DFT results

TiSn3S4Se4 (space group Cm)
functional: HSE06
theoretical minimum direct band gap: 0.866 eV

In2GeSiO7 (space group Cm)
functional: PBEsol
conduction-band effective mass: 0.29 mₑ